Computed values

Calculations on Si6B7P7H36 (C2) with DD-r2SCANH yield a minimum direct energy gap less the fundamental gap with the dielectric-dependent hybrid DD-r²SCANH of 0.00 eV. Calculations on Ge3N4 (Imma) with DD-r2SCANH with spin-orbit coupling yield a minimum direct energy gap less the fundamental gap with the dielectric-dependent hybrid DD-r²SCANH of 0.00 eV. Calculations on BiCaNaO4 (P4122) with DD-r2SCANH with spin-orbit coupling yield a minimum direct energy gap less the fundamental gap with the dielectric-dependent hybrid DD-r²SCANH of 0.03 eV. Calculations on BaCO3 (Cmcm) with DD-r2SCANH with spin-orbit coupling yield a minimum direct energy gap less the fundamental gap with the dielectric-dependent hybrid DD-r²SCANH of 0.36 eV. With DD-r2SCANH with spin-orbit coupling, we obtain for Na3AgPd2Te4 (Pmn21) a minimum direct energy gap less the fundamental gap with the dielectric-dependent hybrid DD-r²SCANH of 0.41 eV. With DD-r2SCANH with spin-orbit coupling, we obtain for ilmenite-type TiSnO3 (R-3) a minimum direct energy gap less the fundamental gap with the dielectric-dependent hybrid DD-r²SCANH of 0.43 eV. Calculations on Si3PH6 (I213) with DD-r2SCANH yield a minimum direct energy gap less the fundamental gap with the dielectric-dependent hybrid DD-r²SCANH of 0.01 eV. Calculations on Tl6Si2O7 (P-3) with DD-r2SCANH with spin-orbit coupling yield a minimum direct energy gap less the fundamental gap with the dielectric-dependent hybrid DD-r²SCANH of 0.03 eV.